First-principles data

When the (100) surface plane of orthorhombic ScZr₂Co intermetallic [Pnma, No. 62] (9.2 Å thin film) is calculated with GGA-PBEsol, the average DOS within approximately ±0.2 eV of the Fermi level is 1.391 states/eV per atom. We ran HSE12s on orthorhombic scandium zirconium nitride (Sc₂ZrN₃) [Immm, No. 71] and found that its average DOS within approximately ±0.2 eV of the Fermi level is 0.161 states/eV per atom. When monoclinic Pt₃S₂Se₂Te₂ [C2/m, No. 12] is calculated with GGA-PBEsol, the average DOS within approximately ±0.2 eV of the Fermi level is 0.257 states/eV per atom, the VRH shear modulus G is 29.06 GPa, the VRH Young's modulus is 72.39 GPa, the Poisson's ratio (Voigt–Reuss–Hill average) is 0.246, the aggregate compressional wave velocity V_P is 3.109 km/s and the shear sound speed (polycrystalline) is 1.805 km/s. When the (11-20) surface plane of rhombohedral Co₃Pd₂Ni₃ intermetallic [R3m, No. 160] (5.1 Å thin film) is calculated with r2SCAN+rVV10, the average DOS within approximately ±0.2 eV of the Fermi level is 0.762 states/eV per atom, the degree of spin polarisation around E_F is -61.61 % and the largest single-site spin moment (m_max) is 2.140 Bohr magnetons.